Simulation summary

Formula  Space group  Functional  Theoretical band gap [eV]
cubic Fe5Mn3  Im-3m, cubic  SCAN  0.00